NaICl2 (P63/mmc), (10-10) surface, 11.4 Å film by LAK -> E_vac − E_CBM 4.41 eV
KIO2F2 (Pca2_1), (100) surface plane, 8.3 Å thick by vdW-DF -> E_vac − E_CBM 2.10 eV
SnZrS3 (Pnma), (010) surface plane, 3.7 Å thick by r2SCAN+D3(BJ) -> E_vac − E_CBM 4.19 eV
Mo2S3Te (Pmc2_1), 2D slab, 1L by DFT (LDA) (remark: doubtful) -> E_vac − E_CBM 4.71 eV
In3AsS3 (Cm), (010) surface, 8.1 Å film by DFT-r2SCAN -> E_vac − E_CBM 4.31 eV
ScCoH3 (Cmcm), (100) surface plane, 3.4 Å thick by DFT-HSE06 -> E_vac − E_CBM 2.19 eV
Cs3AuGe4 (Pmmn), (100) surface plane, 10.7 Å thick by DFT-HSE06 -> E_vac − E_CBM 2.10 eV
ScInN2 (Pmma), (010) surface plane, 8.1 Å thick by HISS -> E_vac − E_CBM 3.12 eV